| formula | system | theory | remark | quadrupole coupling C_Q of ¹⁷O [MHz] |
|---|---|---|---|---|
| amorphous phase of In-Ga-Zn-O with 5:1:3 cation stoichiometry | O atom (bonded to 2 In and 1 Ga; 3.52 Å from the defect) at two interstitial H from a split H2 (charge 0; as one H on metal and a hydroxyl; the metals nearest to either H are Zn at 1.7 Å, Zn at 2.0 Å, In at 2.5 Å, In at 2.6 Å and In at 2.6 Å) | LAK on r2SCAN geometries | such values missed their lab check; a learned potential made the glass | 3.92 |
| amorphous In-Ga-Zn oxide (In:Ga:Zn = 1:1:4) | O atom (bonded to 1 In, 1 Ga and 2 Zn; 3.22 Å from the defect) at an O vacancy holding one H (charge -1; as H on metal; the missing O was bonded to 1 In and 3 Zn; nearest metals Zn at 1.7 Å, Zn at 1.9 Å, Zn at 2.0 Å, In at 2.4 Å and Zn at 3.6 Å) | LAK on r2SCAN geometries | such values missed their lab check; a learned potential made the glass; it may ionize in a larger cell; metals trap two of the electrons, and in HSE06 such forms are almost never as stable as charge +1; includes a lasting rearrangement of the glass | 2.79 |